WSi₂C₃, thin film exposing the (010) face, about 14 Å thick, orientation given in the ordered crystal's axes, with tin in place of the outermost carbon; vdW-DF3-opt1; workfunction 4.18 eV
Pt₂BaAsSb [P2₁/m], (010) surface, film 6.9 angstroms in thickness; r2SCAN (remark: doubtful: the cell's symmetry or starting geometry may have kept it from a lower structure); workfunction 3.59 eV
ZnMg₂Si, thin film exposing the (010) face, about 8 Å thick, orientation given in the ordered crystal's axes, with aluminum in place of the outermost magnesium; BEEF-vdW; workfunction 4.33 eV
Eu₂O₂S [P3̄m1], (112̄0) surface, film 7.7 angstroms in thickness; PBEsol; workfunction 4.17 eV
NiBaSb [P2₁3], (001) surface, film 10.2 angstroms in thickness; PBEsol; workfunction 3.20 eV
TaS₂, N-for-S substitution (N_S) in a sheet, dopant: N, 12.5%; r2SCAN+SOC (remark: doubtful); workfunction 5.11 eV
Al₅Ni₂Rh₂Ir [P4/mmm], (110) surface, film 4.2 angstroms in thickness; r2SCAN; workfunction 4.87 eV
EuMoO4 [I41/a], (001) surface, 11.5 Å film; PBEsol; workfunction 3.75 eV